DFT results

formula & system & theory & remark & result \\
\hline
the reactant complex of the gas-phase ligand exchange AlHCl2 + BH3 → AlH2Cl + BH2Cl & singlet & ωB97M-V//ωB97X-D3(BJ) & not checked against measurements & H(298 K) − ΣH(free reactants, 298 K) -145.7 kJ/mol \\
hafnon (HfSiO$_{4}$) & titanium substituting for hafnium (Ti$_\text{Hf}$), charge +1, spin 1/2, about C1 symmetry, nucleus: O with 1 Si at 1.67 Å and 1 Hf at 2.13 Å, with the most spin & r2SCAN on HSE06 geometries & - & oxygen-17 quadrupole coupling constant (QCC) -9.11 MHz; Voronoi spin population of the atom 0.559 electrons \\
otherwise clean GaN(10$\bar{1}$0) surface with a lone Sc atom in the nearest same-kind top site that isn't bonded to the site & reaction CH3* + H* → CH4(g) (recombinative desorption) at two bonded surface atoms (Ga-CH3 and N-H), 1.32 nm² cell & r2SCAN+rVV10 & - & zero-point vibrational energy correction to the barrier height -0.15 eV; zero-point vibrational contribution to the energy of reaction to the separated products -0.07 eV \\
gaseous AlMe2(hmds) & name: (bis(trimethylsilyl)amido)dimethylaluminium & ωB97M-V//ωB97X-D3(BJ) & - & N 2p weight in the hole orbital created by vertical ionization 59 %; C 2p weight in the hole orbital created by vertical ionization 30 %; C 2s weight in the hole orbital created by vertical ionization 5 %; RMS radius of the orbital vacated by vertical ionization 2.1 Å \\